DFT results

At the DFT-r2SCAN level, TaCrGe (P-62m) shows an on-site magnetic moment m_Ta of -0.28 Bohr magnetons and an on-site magnetic moment m_Cr of 2.49 Bohr magnetons.

According to DFT-r2SCAN, Ba$_2$NpO$_4$ (I4/mmm, No. 139) has an on-site magnetic moment m_Np of 2.57 Bohr magnetons.

According to DFT-r2SCAN, La$_8$Co$_3$ (R$\bar{3}$, No. 148) has an on-site magnetic moment m_Co of 0.15 Bohr magnetons.

According to r²SCAN+U, natrochalcite-type RbCu$_2$H$_3$Se$_2$O$_{10}$ has an on-site magnetic moment m_Cu of 0.75 Bohr magnetons.

According to DFT-r2SCAN, Ni$_3$Ga$_2$S$_2$ (R$\bar{3}$m, No. 166) has an on-site magnetic moment m_Ni of 0.13 Bohr magnetons.

At the r²SCAN+U+rVV10 level, KCrVCl$_6$ (P$\bar{3}$1c, No. 163) shows an on-site magnetic moment m_Cr of 2.82 Bohr magnetons and an on-site magnetic moment m_V of 2.45 Bohr magnetons.

According to r²SCAN+U, CoP$_4$O$_{11}$ (P2$_1$/c, No. 14) has an on-site magnetic moment m_Co of 2.66 Bohr magnetons.

At the DFT-r2SCAN level, NiPdPt4 (P4/mmm) shows an on-site magnetic moment m_Ni of 1.09 Bohr magnetons and an on-site magnetic moment m_Pd of 0.34 Bohr magnetons.